crystal, space group, system, method, remark, result
gas-phase ion-pair formation e⁻ + IrCp(PMe3) → Ir(PMe3)⁺ + Cp⁻ + e⁻, -, -, PBE0-D3(BJ)//ωB97X-D3(BJ), not checked against measurements, thermochemical threshold energy at 0 K 7.98 eV
Ti3SiC2, "P6_3/mmc, hexagonal", "substitutional Co impurity at the Ti site, most favorable crystallographically distinct site", PBEsol on r2SCAN geometries, not checked against measurements, solution energy (against bulk Co and bulk Ti) 2.65 eV